Computed values

We ran PBEsol on HSE06 geometries on the H-Zr pair (H_i–Zr_Y) in cubic Y2O3 (charge -1, spin 1/2, on the Y site with 6 O at a mean 2.28 Å, about C1 symmetry, nucleus: Y with 6 O at 2.25 to 2.36 Å, 3.78 Å from the atom with the most spin) (remark: hardly checked against measurements for such a metal; the isotropic part lacks core polarization) and found that its ⁸⁹Y Fermi contact coupling a_iso is -6.05 MHz and its anisotropic ⁸⁹Y hyperfine parameter b (A∥ = a + 2b) is -1.43 MHz. We ran rev-vdW-DF2 on the band of the Ge-H stretch of GeH bonded to three Ge (4 modes per cell) at the reacting site after the step Ge-H* + MoO2Cl2 → Ge-MoO2Cl* + HCl on Ge(111) with a full monolayer of H in on-top sites (A_cell = 1.2 nm²) (remark: the product may have lower forms) and found that its intensity-weighted ⟨ν̃_harm⟩ is 1981 1/cm. We ran ωB97M-V/SMD//B3LYP-D4 with no outer waters on [NbO(H2PO4)2(OH)(H2O)2] in aqueous solution (distorted octahedral, singlet, ligand bound by 2 phosphoryl O, protonated at phosphoryl O ×4; ligand, in any protonation state: phosphate) and found that its intrinsic atomic orbital (IAO) charge of the Nb atom is 1.84 e, its average H2PO4 ligand charge (IAO) is -0.57 e, its average net charge per water ligand from IAO population analysis is 0.14 e, its hydroxo ligand charge q(OH) from IAO population analysis is -0.36 e, its IAO atomic charge of the oxido ligand is -0.63 e and its most positive IAO partial charge among the hydrogen atoms is 0.453 e. We ran RPBE on diffusion of the pair of substitutional As and a vacancy on Si sites along the (131) twin boundary in C54 TiSi2 (with a the shortest axis and c the longest) (remark: not checked against measurements) and found that its E_seg relative to the same defect in bulk TiSi2 (negative = bound) is -1.18 eV. We ran r²SCAN on r²SCAN+rVV10 geometries on one N2 molecule in a-SiOₓ (x = 1.75, Si40O70 model) (at one cell's bottleneck, in a ring of 7 Si and 7 O atoms, centred 1.9 Å from the nearest atom of the undisturbed glass, closest contact N to O 2.51 Å) (remark: not checked against measurements; the glass is a bond-switching model) and found that its overall permeation barrier along the optimal minimum-energy path (MEP) through the glass, referenced to the isolated gas species is 1.48 eV and its diffusion barrier (highest point on the lowest-barrier path through the glass, relative to the lowest-energy site) is 1.51 eV. When HF2⁻ attack on a Ge(OGeH3)(OH)2-OGeH3 cluster representing GeO2 with Ge–O bond rupture in aqueous medium (3 additional explicit water molecules, 1 M etchant, associative mechanism) is calculated with ωB97M-V/SMD//B3LYP-D4 (remark: this method missed its lab check), the ΔG‡ component at 25 °C from the electronic energy in vacuum is -124.7 kJ/mol, the ΔΔG‡_solv (continuum model, 25 °C) is 83.0 kJ/mol, the ZPE correction to the activation free energy at 25 °C is 12.8 kJ/mol, the thermal enthalpy contribution to the Gibbs free energy of activation at 25 °C is -2.1 kJ/mol and the −TΔS‡ at 25 °C is 61.0 kJ/mol. When gaseous Zr(NHMe)(OMe)3 (name: trimethoxo(methylamido)zirconium) is calculated with binary-encounter-Bethe (BEB) theory on G0W0 levels//ωB97X-D3(BJ) (remark: not checked against measurements), the maximum total electron-impact ionization cross section is 25.7 Å² and the electron energy at the peak of the ionisation cross section is 78 eV. When gas-phase ligand exchange between InH2F and BH3 to form InH3 and BH2F is calculated with CCSD(T)//ωB97X-D3(BJ) (remark: not checked against measurements), the Δ_rH(298 K) is -69.7 kJ/mol. We ran one-shot HSE06 on r²SCAN+rVV10 orbitals and geometries on a free-standing (001) film of 6 cation layers cut from monoclinic (P21/c) HfO2 (2×1 cell, bare, doped with 1 Ti for Hf per 53 Å² cell, dopants in the outermost cation layer) (remark: not checked against measurements; includes a lasting rearrangement of the host) and found that its solution energy with chemical potentials set by rutile TiO2 and m-HfO2 is -0.664 eV per Ti. When an O atom (bonded to 3 Ga; 2.07 Å from the defect) at an O vacancy (charge 0; the missing O was bonded to 3 Ga; nearest metals Ga at 1.5 Å, Ga at 1.6 Å, Ga at 2.3 Å, Ga at 3.4 Å and Ga at 3.4 Å) in amorphous GaZnO_x (Ga/Zn = 5/1) is calculated with r²SCAN (remark: such values missed their lab check; a learned potential made the glass), the electric quadrupole coupling constant C_Q of the O-17 nucleus is 5.78 MHz and the η_Q is 0.71. We ran r²SCAN on an O atom (bonded to 1 Ga and 2 Zn; 3.78 Å from the defect) at an O vacancy with one H 2.5 Å away (charge -1; as H on metal; the missing O was bonded to 1 Ga and 3 Zn; the metals nearest to the vacant site are Ga at 1.6 Å, Zn at 1.6 Å, Zn at 1.7 Å, Zn at 2.5 Å and Ga at 3.2 Å) in amorphous GaZnO_x (Ga/Zn = 1/5) (remark: such values missed their lab check; a learned potential made the glass; metals trap two of the electrons, and in HSE06 such forms are almost never as stable as charge +1) and found that its electric quadrupole coupling constant C_Q of the O-17 nucleus is 5.30 MHz and its η_Q is 0.79. When Ru incorporated on the Ta sublattice (RuTa) in TaN (space group P-62m) (lowest-energy inequivalent site) is calculated with optB86b-vdW on r²SCAN geometries (remark: not checked against measurements; may not be converged with the cell's size), the defect formation energy of dissolved Ru, chemical potentials fixed by bulk Ru and bulk Ta is 3.22 eV.